When C_N in ordered Sc0.125Al0.875N (space group Cm) (ordered alloy, site 4b, coordination 3 Al + 1 Sc, mean host bond length 1.91 Å) is calculated with r2SCAN, the nearest-neighbor C-N distance (charge state +5) is 1.34 Å, the off-center displacement of C (charge state +5) is 1.65 Å, the nearest-neighbor C-N distance (charge state +4) is 1.45 Å, the off-center displacement of C (charge state +4) is 1.56 Å, the nearest-neighbor C-N distance (charge state +3) is 1.54 Å and the off-center displacement of C (charge state +3) is 1.51 Å.

When a Ga atom (neighbours O at 1.86, 1.86, 1.88 and 1.92 Å; nearest metal Ga at 2.81 Å; 2.28 Å from the defect) at an O vacancy (charge +1; the missing O was bonded to 3 Ga; nearest metals Ga at 1.9 Å, Ga at 2.3 Å, Ga at 2.9 Å, Ga at 3.2 Å and Ga at 3.5 Å) in amorphous Ga2O3 is calculated with r2SCAN (remark: not checked against measurements; a learned potential made the glass; this method's Ga and In couplings were 30 to 70% too small in two measured radicals; the isotropic part lacks core polarization; this form is never the stable one in HSE06), the isotropic hyperfine coupling a_iso of gallium-69 is 26.7 MHz, the ⁶⁹Ga hyperfine tensor principal component with the smallest absolute value is 22.9 MHz, the ⁶⁹Ga hyperfine principal value (intermediate in magnitude) is 24.4 MHz and the ⁶⁹Ga hyperfine principal value (largest in magnitude) is 32.9 MHz.

We ran rev-vdW-DF2 on Al(CH3CH(CH2)CH3)2(CH3) adsorbed on Al-terminated γ-TiAl(110) and found that its change in zero-point energy upon adsorption is 0.01 eV, its net Bader charge of the adsorbate is -0.80 e, its work function change upon adsorption at one adsorbate per 1.83 nm² is -0.19 eV and its maximum harmonic vibrational wavenumber of the adsorbate is 3026 cm^-1.

When H adsorbed on clean Al(111), coverage 4.8 nm⁻² (0.83 nm² supercell) is calculated with r2SCAN+rVV10 (remark: a rebuilt layer, which a real surface needn't reach; from a provisional projection), the back-bond strength as mean ICOHP before modification, Al–Al bonds that stay intact at surface Al bonding to 1 added H is -1.95 eV and the mean ICOHP of the intact Al–Al back bonds after modification, for surface Al bonded to 1 added H is -1.81 eV.

We ran r2SCAN+rVV10 on Pca2_1-phase HfO2(110) (polar axis c, with water at a chemical potential of -1.5 eV from a free molecule's energy at 0 K, lowest termination found) (remark: this method missed its lab check) and found that its surface energy is 1.53 J/m².

We ran transition-state theory on optB88-vdW//r2SCAN+rVV10 (no better than guessing on published processes) on the initial uptake of tetrakis(tert-butoxo)hafnium with no inhibitor on clean Cu(111) vs. amorphous TiO2 with 4.1 OH/nm² (at 10 Pa precursor) (remark: r2SCAN+rVV10 missed its lab check on sticking probabilities; first steps on ideal surfaces, not a film's selectivity; one patch of a glass that a learned potential made; the limits are for a further step that takes 1 s or no time; this approach missed its lab check on selectivity; uptake on TiO2 may be too high) and found that its lower limit of log10 of the uptake-rate ratio Cu(111)/TiO2 at 250 °C is -4.0, its lower limit of log10 of the uptake-rate ratio Cu(111)/TiO2 at 350 °C is -6.5, its upper limit of log10 of the uptake rate on Cu(111) over that on TiO2 at 250 °C is -1.0 and its upper limit of log10 of the uptake rate on Cu(111) over that on TiO2 at 350 °C is -2.1.

When aqueous-phase scission of the silicon–germanium bond in SiH2F-GeH3 (a molecular model for SiGe) by the F⁻ ion (3 additional explicit water molecules, 1 M etchant, associative mechanism) is calculated with PBE0-D3(BJ)/SMD//B3LYP-D4 (remark: this method missed its lab check; in ωB97M-V/SMD it lies below a neighboring minimum, so is no barrier from that side), the ΔG(separated reactants → transition state 2) for forming the Si–O bond at 25 °C is 47.6 kJ/mol.

When the reaction CH2CCC* → CH2C* + C2* on Ni/Si-terminated NiSi(111) is calculated with harmonic transition-state theory on r2SCAN+rVV10//rev-vdW-DF2 (remark: the same calculation in rev-vdW-DF2 missed its lab check on barriers; the surface itself rearranges; the barrier may be far too high, as the path may not begin at the reactant's lowest pose), the log10 k_fwd (s⁻¹) at 200 °C is -9.1, the log10 k_fwd (s⁻¹) at 300 °C is -5.0, the log10 k_fwd (s⁻¹) at 400 °C is -2.1 and the log10 of the reverse reaction rate per site in s⁻¹ at unit coverages and 300 °C is -1.2.

When the reaction [C4H9S]* + MoO2Cl2 → Cl* + [C4H9S]MoO2Cl at a full inhibitor layer of butanethiol (bound by BuSH + OH* → C4H9S* + H2O; 2.7 per nm²), less one molecule per cell, on amorphous TiO2 surface with an OH density of 4.1 nm⁻² (surface cell area 1.46 nm²) is calculated with r2SCAN+rVV10 (remark: not checked against measurements; one patch of a glass that a learned potential made), the ΔE, separated reactants → separated products is -0.06 eV.

We ran LAK on r2SCAN geometries on interstitial H (charge 0; with a neutral H atom or a hole on O) in a-InGaZnO (In:Ga:Zn = 2:1:1) (remark: not checked against measurements; a learned potential made the glass; such forms are almost never the stable ones; some sites ionize in HSE06) and found that its rms width of the whole ESR spectrum from In, Ga and H hyperfine splittings (mean of 5 sites) is 26.7 mT, its narrowest overall EPR linewidth (standard deviation) from In, Ga and H hyperfine interactions across 5 sites is 17.4 mT, its SD of the complete ESR hyperfine pattern from In, Ga and H (maximum of 5 sites) is 54.8 mT and its 1σ variation in the total rms hyperfine broadening of the ESR spectrum by In, Ga and H nuclei over 5 sites is 15.9 mT.

When the process e⁻ + LaCl3(C2H4) → LaCl3⁻ + C2H4 (DEA, gas phase) is calculated with PBE0-D3(BJ)//ωB97X-D3(BJ) (remark: not checked against measurements), the thermodynamic threshold (T = 0 K) is -0.79 eV.

When an In atom (with a share of the trapped electrons; neighbours O at 2.22, 2.27, 2.29, 2.31, 2.35 and 2.44 Å; nearest metal Ga at 2.62 Å; 2.78 Å from the defect) at interstitial H (charge -1; as a hydroxyl; nearest metals Ga at 2.3 Å, Ga at 2.6 Å, Ga at 2.7 Å, In at 2.8 Å and Ga at 3.1 Å) in amorphous ternary oxide containing indium and gallium in a mole ratio of 1 to 2 is calculated with r2SCAN (remark: a learned potential made the glass; metals trap two of the electrons, and in HSE06 such forms are almost never as stable as charge +1; includes a lasting rearrangement of the glass), the sphere-projected s population difference for the same atom (defective minus defect-free) is 0.06.

When Mo(N(CH3)2)4 adsorbed on Si-terminated tetragonal MoSi2(112) precovered with 3.6 N(CH3)2 per nm² (1.65 nm² cell) is calculated with rev-vdW-DF2 (remark: this method missed its lab check on clean surfaces), the adsorption energy E_ads (negative = bound) is -0.73 eV.

When splitting of CH3N(C)CH* into co-products CH3NC* and CH* on the (110) face of tungsten is calculated with optB88-vdW//rev-vdW-DF2 (remark: not checked against measurements), the reaction energy at infinite separation of the adsorbed species is -1.38 eV.

We ran r2SCAN on an O atom (bonded to 3 In and 1 Zn; 3.28 Å from the defect) at an O vacancy (charge +2; the missing O was bonded to 2 In and 1 Ga; nearest metals In at 2.4 Å, Ga at 2.5 Å, In at 2.6 Å, Ga at 3.2 Å and In at 3.4 Å) in low-density amorphous InGaZnO4 (5.24 g/cm³) (remark: such values missed their lab check; a learned potential made the glass) and found that its C_Q (e²qQ/h) of ¹⁷O is 2.96 MHz and its η_Q is 0.80.

We ran r2SCAN-D4//ωB97X-D3(BJ) on gaseous IrCl(NH2) (name: amidochloroiridium) (remark: not checked against measurements) and found that its vertical detachment energy of the anion is 2.26 eV.

We ran optB88-vdW//rev-vdW-DF2 on Mo(PF3)2 adsorbed on Mo(110) (remark: the same calculation in rev-vdW-DF2 missed its lab check; some starts fell apart, so it may be short-lived) and found that its E_f (vs. Mo(s), HF(g), PH3(g), H2(g)) is -5.74 eV.

We ran ωB97M-V//ωB97X-D3(BJ) on the gas-phase dissociation TiF4(OMe2)⁻ → TiF3(OMe2)⁻ (as loosely held pieces) + F (remark: not checked against measurements; a ground state's spin is unsure) and found that its dissociation energy D_0 is 6.29 eV.

When the reaction Hf(NMe2)4 → C8H23HfN4* + H* (by C-H scission; Hf(NMe2)4 = tetrakis(dimethylamido)hafnium) at a full inhibitor layer of benzotriazole (bound by benzotriazole → C6H5N3*; 1.9 per nm²) on clean Ru(0001) surface (surface cell area 1.57 nm²) is calculated with r2SCAN+rVV10, the Bader atomic charge of the Ru atom taking part in the reaction, at the transition state is 0.07 e, the Bader atomic charge of the C atom taking part in the reaction, at the transition state is 0.30 e and the Bader atomic charge of the H atom taking part in the reaction, at the transition state is -0.08 e.

We ran PBE0-D4//rev-vdW-DF2 on gaseous LiC4H9O in the saturated vapor over solid Li8(OtBu)8 (molecular crystal, space group I-4, 1 formula unit per primitive cell) (remark: the same calculation in rev-vdW-DF2 missed its lab check on differences between like compounds; melting and decomposition are ignored; this method overstates metal-organics' vapor pressures, on average over tenfold; the crystal's structure is less sure, from a coarse mesh) and found that its gas-phase mole fraction at the 1 Torr saturation temperature is 5.9e-15.

When a Zn atom (bonded to 4 O; 2.65 Å from the defect) at interstitial H (charge -1; as a hydroxyl; nearest metals Ga at 2.3 Å, Zn at 2.3 Å, Zn at 2.4 Å, Zn at 2.6 Å and Zn at 2.7 Å) in amorphous ternary oxide containing gallium and zinc in a mole ratio of 1 to 2 is calculated with HSE06 on r2SCAN geometries (remark: such values missed their lab check; a learned potential made the glass; metals trap two of the electrons, and in HSE06 such forms are almost never as stable as charge +1; includes a lasting rearrangement of the glass), the QCC C_Q for Zn-67 is 24.2 MHz.

When an In atom (bonded to 5 O; to 6 O without the defect; 2.68 Å from the defect) at interstitial H (charge +1; as a hydroxyl; nearest metals Zn at 2.4 Å, Zn at 2.5 Å, Zn at 2.6 Å, In at 2.7 Å and Zn at 2.8 Å) in amorphous In-Zn oxide (In:Zn = 1:3) is calculated with HSE06 on r2SCAN geometries (remark: such values missed their lab check, which had only other elements; a learned potential made the glass; includes a lasting rearrangement of the glass), the ¹¹⁵In C_Q is -258 MHz.

When the intermediate in the aqueous oxidation of the Si-Si bond of SiH2(OH)-SiH3 (a cluster model of silicon) by peracetic acid (3 further explicit waters, etchant at 1 mol/L, multistep oxidation; at this point: adduct) is calculated with ωB97M-V/SMD//B3LYP-D4, the Wiberg bond index (WBI) for the Si-Si bond to the departing group is 0.89, the IAO partial charge of the central Si is 0.93 e and the IAO-derived partial atomic charge on the Si being displaced is 0.30 e.

We ran r2SCAN+rVV10 on the band of the Ge-P stretch of PH2 bonded to Ge (mixed with the motion of the slab's own bonds; one mode per cell) at the reacting site after the step PH3(g) → PH2* + H* (at two bonded surface atoms (bare Ge and bare Ge)) on otherwise H-terminated Ge(110) (1.4 nm² surface cell) (remark: not checked against measurements; this method's intensities are noisy on Si and Ge, and weak ones by twofold or more; the product may have lower forms) and found that its absolute IR intensity A per cell (E-field perpendicular to the surface) is 1.0 km/mol.

When an O atom (bonded to 2 In and 1 Ga; 2.75 Å from the defect) at an O vacancy holding one H (charge +1; as H on metal; the missing O was bonded to 1 In and 2 Ga; nearest metals Ga at 1.8 Å, In at 2.2 Å, Ga at 2.9 Å, Ga at 3.4 Å and Ga at 3.6 Å) in a-InGaZnO (In:Ga:Zn = 2:3:1) is calculated with r2SCAN (remark: not checked against measurements; a learned potential made the glass; includes a lasting rearrangement of the glass; without the cell's charged background, about 0.2 eV higher per unit of positive charge; with the core hole its sign may differ), the O 1s binding energy shift without final-state effects, relative to the O average in the defect-free film is -0.21 eV and the initial-state chemical shift of the O 1s XPS binding energy from the same atom's defect-free value is -0.05 eV.

We ran harmonic transition-state theory on optB88-vdW//rev-vdW-DF2 on the surface reaction H2O* + Cl* → HCl* + OH* on the Al-terminated (001) surface of θ-CuAl2 (remark: the same calculation in rev-vdW-DF2 missed its lab check on barriers) and found that its log10 of the reverse reaction rate per site in s⁻¹ at unit coverages and 300 °C is 10.9.

When a shorted capacitor of polar (Pca21) Hf0.5Zr0.5O2 (001) between Mo(110) electrodes (6 cation planes thick, ordered alloy, bcc Mo strained to fit the film, abrupt single-domain model, polarization counted from cubic fluorite) is calculated with TASK on r2SCAN+rVV10 geometries (remark: the same calculation in r2SCAN+rVV10 missed its lab check; the film is so thin that its interfaces distort its middle; includes any change in the interface's bonding), the change in electron barrier height on polarisation reversal (pointing away from the electrode minus towards it) is 0.15 eV.

We ran DD-r2SCAN on the V_As–V_B center in cubic boron monoarsenide (space group F-43m) (ground-state structure at each charge state q) (remark: not checked against measurements) and found that its lowest diagonal component of the elastic dipole tensor in its principal axes, for charge state +1 and a Fermi level at the valence band edge (positive if it swells the crystal) is -0.2 eV, its intermediate principal component of the defect elastic dipole in charge state +1, Fermi energy at the valence-band maximum, positive for a defect that expands the host is -0.2 eV and its highest elastic dipole principal value for the defect with charge +1, Fermi level at the top of the valence band (expansion positive) is 3.7 eV.

When the gas-phase dissociation ZnMeBr → ZnMe + Br is calculated with ωB97M-V//ωB97X-D3(BJ) (remark: not checked against measurements), the bond strength (BDE, 0 K) is 4.07 eV.

We ran a collision-limit estimate on ωB97M-V//PBE0-D3(BJ) on the gas-phase reaction Ge(OtBu)2 → Ge(OtBu) + OtBu (remark: not checked against measurements) and found that its upper limit of log10 k∞ (k∞ in s⁻¹) at 200 °C is -22.4, its upper limit of log10 k∞ (k∞ in s⁻¹) at 300 °C is -15.0 and its upper limit of log10 k∞ (k∞ in s⁻¹) at 400 °C is -9.8.

When the reaction [MoF2(H2O)4]⁺ + F⁻ ⇌ [MoF3(H2O)3] + H2O in aqueous solution is calculated with r2SCAN-D4/SMD//B3LYP-D4 with no outer waters (remark: the same calculation in ωB97M-V/SMD missed its lab check; the method's mean absolute error on like measurements is 8.8 log units), the common logarithm of the equilibrium binding constant at 25 °C is 16.8.

We ran r2SCAN+rVV10 on a free-standing (011) film of 8 cation layers cut from polar orthorhombic (Pca21) ZrO2 (polar axis c, with 1 × (NH2⁻ added on the positive face and H⁺ added on the negative face) per 38 Å² cell) (remark: the same calculation in HSE06 missed its lab check; sensitive to the arrangement of H; the k-mesh can miss a band edge) and found that its IE from the bulk valence band edge (P⁺ face) is 6.97 eV and its ionisation energy from the bulk band edge (polarisation's negative face) is 6.12 eV.